First-principles data

- AlRh₂Si (P4/mmm): DFT (PBEsol) volume per atom 13.0 A^3/atom
- Zn₂Hg₄Se₃S₃ (P1): HSE06 hybrid DFT volume per atom 25.4 A^3/atom
- Pt₂CuAl (Fm-3m): PET-OMAD-S (machine-learned potential) volume per atom 13.6 A^3/atom
- InGaN2 (R-3m), at 1.5 GPa: GFN1-xTB (tight binding) volume per atom 12.4 A^3/atom
- TiTa₂VC₃ (R3m): BEEF-vdW volume per atom 11.7 A^3/atom
- Sb₂S₂Se (R-3m), at 3 GPa: r²SCAN+D3(BJ) volume per atom 23.5 A^3/atom
- AuInSn2 (P4/mmm): vdW-DF2 volume per atom 29.9 A^3/atom
- TiAgIn (P6₃/mmc): r2SCAN meta-GGA volume per atom 18.6 A^3/atom